{"compound": "SrMoNiP2(100) surface", "space_group": "I-4m2", "system": "d_slab = 3.9 Å", "method": "TM", "remark": "doubtful: it includes the strain energy of another functional's geometry", "surface energy [J m⁻²]": 1.5}
{"compound": "Ba2PbBr3I3", "space_group": "P-62m", "method": "AM05", "m_e* [m_0]": 0.67}
{"compound": "MoPd5", "space_group": "Cmmm", "system": "neutral Pd vacancy (site 2 of 3), 36-atom cell", "method": "HSE", "N(E) within ~0.4 eV of E_F [states/eV per atom]": 0.615}
{"compound": "Ga2AlAs3", "space_group": "I-4m2", "method": "GFN1-xTB (tight binding)", "volume per atom [Å3/atom]": 23}
{"compound": "SrPtCuAs2", "space_group": "P4/nmm", "system": "Cu_i× center, supercell of 30 atoms", "method": "HSE", "N(E) within ~0.4 eV of E_F [states/eV per atom]": 0.214}
{"compound": "Ti3PdNi2(101) surface", "space_group": "P4/mmm", "system": "d_slab = 10.8 Å", "method": "rMS-RPBEl", "N(E) within ~0.2 eV of E_F [states/eV per atom]": 1.067}
{"compound": "AgSnInSe3(010) surface", "space_group": "Cmcm", "system": "d_slab = 13.4 Å", "method": "LDA", "remark": "doubtful: it includes the strain energy of another functional's geometry", "surface energy [J m⁻²]": 0.3}
{"compound": "Sc3GaO", "space_group": "P63/mmc", "system": "In_Ga center, 1-in-6 replacement", "method": "HSE", "ΔE_sub [eV]": 0.2}